monoclinic ordered Al0.4Ga0.6As in Cm, No. 8, Sn incorporated on the Al sublattice (SnAl) (site 2 of 2), 1-in-6 replacement by PBEsol (remark: doubtful: it includes the strain energy of another functional's geometry) → substitution energy E_sub 1.46 eV
orthorhombic GaZnMg14 in Amm2, No. 38, Au incorporated on the Mg sublattice (AuMg) (site 7 of 7), 1-in-28 replacement by PET-OMat-S (machine-learned potential) → substitution energy E_sub -1.25 eV
trigonal GaAs (gallium(III) arsenide) in P-3m1, No. 164, Zn incorporated on the Ga sublattice (ZnGa), 1-in-18 replacement by PBE → substitution energy E_sub 0.25 eV
HfZr2TaS8, Lu substituting for Zr (site 1 of 2) in a sheet, 1 in 4 by PBE (remark: doubtful: it includes the strain energy of another functional's geometry) → substitution energy E_sub -0.48 eV
trigonal ordered Cd0.5Zn0.5S0.5Se0.5 in P3m1, No. 156, Sb incorporated on the Se sublattice (SbSe) (next to 1 Cd and 3 Zn), 1-in-8 replacement by r²SCAN (remark: doubtful: it includes the strain energy of another functional's geometry) → substitution energy E_sub 2.44 eV
orthorhombic HfMgB4 in Pmmm, No. 47, Cd incorporated on the Mg sublattice (CdMg), 1-in-4 replacement by PBE (remark: doubtful: it includes the strain energy of another functional's geometry) → substitution energy E_sub 2.39 eV
hexagonal ordered Hf0.5Zr0.5 in P-6m2, No. 187, Nb incorporated on the Zr sublattice (NbZr), -3% biaxial strain in the (0001) plane, 1/18 doping by PBEsol → substitution energy E_sub 0.44 eV
trigonal VFe2N3 in P3m1, No. 156, Nb incorporated on the vanadium sublattice (Nb_V), 1-in-4 replacement by PBEsol (remark: doubtful) → substitution energy E_sub 0.39 eV
hexagonal AlCu in P-6m2, No. 187, Li incorporated on the Cu sublattice (LiCu), 1-in-18 replacement by PBE → substitution energy E_sub -0.11 eV
monoclinic In3NP2 in Pm, No. 6, Ge incorporated on the N sublattice (GeN) (site 2 of 2), 1-in-4 replacement by LDA (remark: doubtful: it includes the strain energy of another functional's geometry) → substitution energy E_sub 1.00 eV
trigonal B3N2P in P3m1, No. 156, C incorporated on the N sublattice (CN) (site 2 of 2), 1-in-8 replacement by PW91 (remark: doubtful: it includes the strain energy of another functional's geometry) → substitution energy E_sub 0.82 eV
3R-tungsten disulphide in R3m, No. 160, Cl incorporated on the S sublattice (ClS) (site 1 of 2), 1-in-32 replacement by LDA (remark: doubtful: it includes the strain energy of another functional's geometry) → substitution energy E_sub 1.51 eV